Calculations on TiMoN2 (space group R-3m) with DFT (r2SCAN) yield a shear modulus of 154 GPa and a Young's modulus of 399 GPa.
Calculations on La3MgN (space group Pm-3m) with DFT (r2SCAN) yield a shear modulus of 36 GPa and a Young's modulus of 89 GPa.
With DFT (r2SCAN), we obtain for ZnSc6S4 (space group C2/m) a shear modulus of 49 GPa and a Young's modulus of 123 GPa.
With r²SCAN+rVV10, we obtain for ordered Mg0.5Cd0.5BeSe2 (space group I-42m) a shear modulus of 28 GPa and a Young's modulus of 73 GPa.
Calculations on Zr2CAs (space group P6_3/mmc) with DFT (r2SCAN) yield a shear modulus of 106 GPa and a Young's modulus of 264 GPa.
With DFT (r2SCAN), we obtain for δ-Ni2Si a shear modulus of 72 GPa and a Young's modulus of 195 GPa. Experimentally, Ni2Si (Pnma) has a Young's modulus of 160.88 GPa.
With DFT (r2SCAN), we obtain for PdAs2 (space group Pa-3) a shear modulus of 64 GPa and a Young's modulus of 163 GPa.
With r²SCAN+U+rVV10, we obtain for NaMn5Br12 (space group C2/m) a shear modulus of 11 GPa and a Young's modulus of 27 GPa.
Calculations on CsCuZrS3 (space group Cmcm) with r²SCAN+rVV10 yield a shear modulus of 31 GPa and a Young's modulus of 77 GPa.
Calculations on ZrP2Se6 (space group R3) with r²SCAN+rVV10 yield a shear modulus of 13 GPa and a Young's modulus of 30 GPa.
With DFT (r2SCAN), we obtain for LaAlGe2 (space group P-3m1) a shear modulus of 29 GPa and a Young's modulus of 76 GPa.
Calculations on Sc7Cl12 (space group R3) with DFT (r2SCAN) yield a shear modulus of 23 GPa and a Young's modulus of 56 GPa.